First-principles data

DFT-r2SCAN run on Ca5Al5Sn (P-6m2) finished: avg. Bader vol. (Ca) = 16.2 Å3, avg. Bader vol. (Al) = 27.7 Å3, avg. Bader vol. (Sn) = 58.5 Å3
DFT-r2SCAN run on IrRu (Pmmn, #59) finished: avg. Bader vol. (Ru) = 13.0 Å3, avg. Bader vol. (Ir) = 14.7 Å3
r2SCAN+rVV10 run on Ag2PaSe4Tl2 (C2/m, #12) finished: avg. Bader vol. (Tl) = 28.5 Å3, avg. Bader vol. (Ag) = 19.5 Å3, avg. Bader vol. (Pa) = 21.4 Å3, avg. Bader vol. (Se) = 29.4 Å3
DFT-r2SCAN run on ErNa3O8V2 (P2_1/c, #14) finished: avg. Bader vol. (Na) = 8.7 Å3, avg. Bader vol. (Er) = 12.8 Å3, avg. Bader vol. (V) = 7.5 Å3, avg. Bader vol. (O) = 16.9 Å3
DFT-r2SCAN run on Ru4Ti3Zn (R-3m, #166) finished: avg. Bader vol. (Ti) = 9.0 Å3, avg. Bader vol. (Ru) = 18.5 Å3, avg. Bader vol. (Zn) = 11.5 Å3
DFT-r2SCAN run on O8RbS2Yb (P2/c, #13) finished: avg. Bader vol. (Rb) = 26.2 Å3, avg. Bader vol. (Yb) = 11.8 Å3, avg. Bader vol. (S) = 3.5 Å3, avg. Bader vol. (O) = 15.6 Å3
DFT-r2SCAN run on TiPdP (Pnma) finished: avg. Bader vol. (Ti) = 10.2 Å3, avg. Bader vol. (Pd) = 16.1 Å3, avg. Bader vol. (P) = 16.8 Å3
r2SCAN+rVV10 run on Cs2FI (P4/nmm, #129) finished: avg. Bader vol. (Cs) = 38.7 Å3, avg. Bader vol. (I) = 61.9 Å3, avg. Bader vol. (F) = 17.6 Å3